First-principles data

barium gallium oxide Ba₃GaO [Pm-3m], on the lattice of Ca3GaO by TPSS => density of electronic states g(E) within roughly 0.2 eV on either side of the Fermi level 0.759 states/eV per atom
TiZrTa2Ge2 [I4mm] by DFT-LDA => density of electronic states g(E) within roughly 0.2 eV on either side of the Fermi level 0.537 states/eV per atom
Si₃C [Pmn2₁], -0.5% biaxial strain in the (100) plane by HSE => density of electronic states g(E) within roughly 0.2 eV on either side of the Fermi level 0.040 states/eV per atom
DyTi₂Co₂ intermetallic [I4/mmm], -1.5% uniaxial strain along [100] by BEEF-vdW => density of electronic states g(E) within roughly 0.2 eV on either side of the Fermi level 2.231 states/eV per atom, near-EF spin polarization -59.76 %, maximum atom-resolved spin moment 4.586 μ_B
calcium zinc tin silicide CaZn₂SnSi [I-4m2] by r²SCAN => density of electronic states g(E) within roughly 0.2 eV on either side of the Fermi level 0.153 states/eV per atom, intraband plasma frequency ωp (isotropic average) 5.368 eV, Drude plasma frequency for light polarized in the basal plane 6.441 eV, ħω_p,c 1.869 eV, (ρλ)_avg over directions 19.26 10⁻¹⁶ Ω m², resistivity–mean free path product in the basal plane 13.52 10⁻¹⁶ Ω m²
cobalt zinc germanide Co₂Zn₂Ge [P-3m1] by DFT-LDA => density of electronic states g(E) within roughly 0.2 eV on either side of the Fermi level 0.616 states/eV per atom
RhPdZnAl [P4mm] by N12 (remark: doubtful: it relaxed to a cell whose proportions differ from the given one's by over 8%) => density of electronic states g(E) within roughly 0.2 eV on either side of the Fermi level 0.299 states/eV per atom, mean carrier speed at the Fermi energy 7.037 10⁵ m/s
palladium indium germanide Pd₅InGe [P4/mmm] by optB88-vdW => density of electronic states g(E) within roughly 0.2 eV on either side of the Fermi level 0.312 states/eV per atom
copper sulfide Cu₃S₂ [R32] by HSE (remark: doubtful: the average over energy may be far from the value at the Fermi level itself, and can even change the other way) => density of electronic states g(E) within roughly 0.2 eV on either side of the Fermi level 0.820 states/eV per atom
Zn₃S₂Se [Immm] by DFT-LDA => density of electronic states g(E) within roughly 0.2 eV on either side of the Fermi level 0.179 states/eV per atom
PtAl4 [R-3m] by HSE => density of electronic states g(E) within roughly 0.2 eV on either side of the Fermi level 0.321 states/eV per atom
Hf₂S (dihafnium sulfide) [P6₃/mmc] by r2SCAN+rVV10 (remark: doubtful) => density of electronic states g(E) within roughly 0.2 eV on either side of the Fermi level 0.421 states/eV per atom
lanthanum aluminum germanide La₂Al₃Ge [Pmm2] by HSE (remark: doubtful) => density of electronic states g(E) within roughly 0.2 eV on either side of the Fermi level 0.321 states/eV per atom
Ca₂RhCuGa intermetallic [Imm2], at 0.5 GPa by HSE => density of electronic states g(E) within roughly 0.2 eV on either side of the Fermi level 0.365 states/eV per atom
ordered Hf₀.₅Ti₀.₅Te₃ [Pm] by rev-vdW-DF2 => density of electronic states g(E) within roughly 0.2 eV on either side of the Fermi level 0.347 states/eV per atom
VB₂ (vanadium diboride) [R-3m], -0.8% uniaxial strain along [0001] by rSCAN => density of electronic states g(E) within roughly 0.2 eV on either side of the Fermi level 0.181 states/eV per atom
zirconium molybdenum phosphide ZrMoP [P-62m] by r²SCAN => density of electronic states g(E) within roughly 0.2 eV on either side of the Fermi level 0.395 states/eV per atom
titanium tin tantalum selenide TiSnTaSe₆ [P3m1], +1% biaxial strain in the (10-10) plane by BEEF-vdW => density of electronic states g(E) within roughly 0.2 eV on either side of the Fermi level 0.388 states/eV per atom, energy relative to the unstrained structure 0.751 meV atom⁻¹, mean in-plane normal stress in the tension-positive convention 0.530 GPa
In₂AlP₂Bi [P-3m1] by GGA-PBEsol => density of electronic states g(E) within roughly 0.2 eV on either side of the Fermi level 0.348 states/eV per atom
ScZrRuRh intermetallic [F-43m] by mBEEF => density of electronic states g(E) within roughly 0.2 eV on either side of the Fermi level 0.351 states/eV per atom
zinc hafnium indium carbide ZnHf₄InC₂ [P-6m2] by HISS => density of electronic states g(E) within roughly 0.2 eV on either side of the Fermi level 0.325 states/eV per atom
YNi [Cmcm] by HSE (remark: doubtful: it relaxed to a cell whose proportions differ from the given one's by over 8%) => density of electronic states g(E) within roughly 0.2 eV on either side of the Fermi level 0.559 states/eV per atom, mean carrier speed at the Fermi energy 5.028 10⁵ m/s
HfPtCuIn intermetallic [F-43m] by GGA-PBEsol => density of electronic states g(E) within roughly 0.2 eV on either side of the Fermi level 0.366 states/eV per atom, mean carrier speed at the Fermi energy 4.638 10⁵ m/s, shear modulus (VRH average) 40.37 GPa, modulus of elasticity (Hill average) 112.1 GPa, elastic modulus C11 184.2 GPa, elastic modulus C12 157.9 GPa
PdAuIn2 [P-3m1], +1.5% biaxial strain in the (0001) plane by HSE12 => density of electronic states g(E) within roughly 0.2 eV on either side of the Fermi level 0.341 states/eV per atom, mean carrier speed at the Fermi energy 11.07 10⁵ m/s, energy relative to the unstrained structure 3.974 meV atom⁻¹, mean in-plane normal stress in the tension-positive convention 2.169 GPa
Zr₃PdPtNiAl₃ [P-6] by GGA-PBEsol => density of electronic states g(E) within roughly 0.2 eV on either side of the Fermi level 0.386 states/eV per atom, shear modulus (VRH average) 70.27 GPa, modulus of elasticity (Hill average) 183.1 GPa, elastic modulus C11 246.6 GPa, elastic modulus C12 89.04 GPa, elastic modulus C13 132.9 GPa
LaY2Si6 [R-3m] by r²SCAN => density of electronic states g(E) within roughly 0.2 eV on either side of the Fermi level 0.592 states/eV per atom
AlLaPtAu intermetallic [R3m] by DFT-LDA => density of electronic states g(E) within roughly 0.2 eV on either side of the Fermi level 0.601 states/eV per atom, mean carrier speed at the Fermi energy 5.483 10⁵ m/s
Sn₃Se₄Te₂ [P3m1] by r2SCAN+rVV10 => density of electronic states g(E) within roughly 0.2 eV on either side of the Fermi level 0.164 states/eV per atom
tungsten vanadium silicide W₂VSi₆ [Fmmm] by r2SCAN+SOC => density of electronic states g(E) within roughly 0.2 eV on either side of the Fermi level 0.296 states/eV per atom
B₄AlSb₃As₂ [Imm2], +1.5% uniaxial strain along [001] by WC => density of electronic states g(E) within roughly 0.2 eV on either side of the Fermi level 0.071 states/eV per atom
D022 VPd₃ [I4/mmm], +1% biaxial strain in the (001) plane by r²SCAN => density of electronic states g(E) within roughly 0.2 eV on either side of the Fermi level 0.861 states/eV per atom, mean carrier speed at the Fermi energy 3.184 10⁵ m/s, near-EF spin polarization 41.24 %, maximum atom-resolved spin moment 1.583 μ_B, energy relative to the unstrained structure 1.827 meV atom⁻¹, mean in-plane normal stress in the tension-positive convention 1.964 GPa
Y3Rh2Ag [P4/mmm] by r²SCAN => density of electronic states g(E) within roughly 0.2 eV on either side of the Fermi level 0.588 states/eV per atom, intraband plasma frequency ωp (isotropic average) 4.879 eV, Drude plasma frequency for light polarized in the basal plane 5.016 eV, ħω_p,c 4.593 eV, (ρλ)_avg over directions 12.74 10⁻¹⁶ Ω m², resistivity–mean free path product in the basal plane 11.67 10⁻¹⁶ Ω m²